Compound; System; Method; Remark; Number of free electrons per dopant atom
3C-SiC (space group F-43m) doped with 1.5×10²¹ cm⁻³ As occupying 3.12% of the C sites; neutral dopants in a periodic supercell, undoped r2SCAN lattice parameters, without SOC; LAK on r2SCAN geometries; not checked against measurements; 1
3C-SiC (F-43m) with P on 3.12% of the C sites (1.5×10²¹ cm⁻³); periodic array of neutral dopants, at the undoped r2SCAN lattice, no spin-orbit coupling; TASK on r2SCAN geometries; not checked against measurements; 1
InAs (F-43m) at a substitutional Te doping level of 2.8×10²⁰ cm⁻³ (As-site dopant fraction x = 1.56%); periodically repeated neutral impurity, at the pure host's r2SCAN+rVV10 lattice constants, SOC not included; DFT-r2SCAN; not checked against measurements; 1
ZnO (space group P63mc) doped with 2.6×10²¹ cm⁻³ Mo (6.25% of the Zn sublattice); neutral dopants in a periodic supercell, undoped r2SCAN lattice parameters, without SOC; DFT-r2SCAN; "not checked against measurements; one dopant per cell can't show mixed charge states"; 1
β polymorph of Ga2O3 (C2/m) with 9.5×10²⁰ hydrogen atoms per cm³ in place of 1.67% of its oxygen atoms; periodically repeated neutral dopants, site with 3 Ga neighbors (1 tetrahedrally coordinated), r2SCAN lattice constants of the pristine host, site symmetry m, no SOC; HSE06 on r2SCAN geometries; "not checked against measurements; another form is close in energy, and other methods may prefer it"; 1
GaN (space group P63mc) doped with 1.2×10²¹ cm⁻³ Se (2.78% of the N sublattice); neutral dopants in a periodic supercell, undoped r2SCAN lattice parameters, without SOC; LAK on r2SCAN geometries; not checked against measurements; 1
F-doped In2O3 (Ia-3, 4.17% of O sites substituted, 1.9×10²¹ cm⁻³); neutral dopants in a periodic supercell, undoped r2SCAN lattice parameters, without SOC; TASK on r2SCAN geometries; not checked against measurements; 1
Si-substituted GaAs (F-43m, Ga-site dopant fraction 6.25%, dopant concentration 1.4×10²¹ cm⁻³); neutral dopants in a periodic supercell, undoped r2SCAN lattice parameters, without SOC; DFT-r2SCAN; not checked against measurements; 1
GaAs (F-43m) with Ge on 1.56% of the Ga sites (3.4×10²⁰ cm⁻³); periodic array of neutral dopants, at the undoped r2SCAN lattice, no spin-orbit coupling; DFT-r2SCAN; not checked against measurements; 1
InP (F-43m) at a substitutional S doping level of 3.1×10²⁰ cm⁻³ (P-site dopant fraction x = 1.56%); periodically repeated neutral impurity, at the pure host's r2SCAN+rVV10 lattice constants, SOC not included; LAK on r2SCAN geometries; not checked against measurements; 1
scandium-doped R3m InGaZnO4 with a dopant concentration of 3.1×10²¹ cm⁻³ (25% of the zinc sites); crystal with separate Ga and Zn layers, neutral dopants in a periodic supercell, undoped r2SCAN lattice parameters, without SOC; TASK on r2SCAN geometries; not checked against measurements; 1
heavily zirconium-doped β-Ga2O3 (C2/m) with dopants occupying 8.33% of the gallium sites (3.2×10²¹ atoms/cm³); periodic neutral impurity centers, 6 O in the first coordination shell, pristine r2SCAN lattice vectors, non-SOC calculation; LAK on r2SCAN geometries; "not checked against measurements; one dopant per cell can't show mixed charge states"; 1